Simulation summary

RbCsSe in Pnma
functional: GGA-PBE
volume: 48.0 Å³ per atom

TaMg2N3 in P31
functional: r²SCAN
volume: 10.4 Å³ per atom

In2AuAgTe4 in P-42m
functional: r2SCAN+rVV10
volume: 33.5 Å³ per atom

Zn2Ca in Imma
functional: r²SCAN
volume: 20.6 Å³ per atom